DFT results

BBr3 adsorbed on Mo(110) by detailed balance with unit sticking on optB88-vdW//rev-vdW-DF2 (remark: the same calculation in rev-vdW-DF2 missed its lab check on binding energies; some starts fell apart, so it may be short-lived) → log10 k_des (s⁻¹) at 200 °C 7.8, log10 k_des (s⁻¹) at 300 °C 9.2, log10 k_des (s⁻¹) at 400 °C 10.2